formula, system, theory, net spin magnetization integrated over the cell [μ_B], largest local magnetic moment (spin contribution) [μ_B]
stannite-type Cu2ZnSnS4, "Re-on-Sn substitution, site fraction 1/5", r2SCAN+rVV10, 1, 0.492